Calculated properties

bare Mo(110), MoO2Br2 adsorbed on a full inhibitor layer of aniline (bound by aniline → C6H6N* + ½ H2; 2.6 per nm²), less one molecule per cell,, 1.54 nm² cell, gas at 10 Pa by transition-state theory on optB88-vdW//r2SCAN+rVV10 (remark: not checked against measurements; its electronic state is in doubt; with estimated vibrations) -> log10 θeq of the intact molecule at 400 °C, neglecting reactions 0.0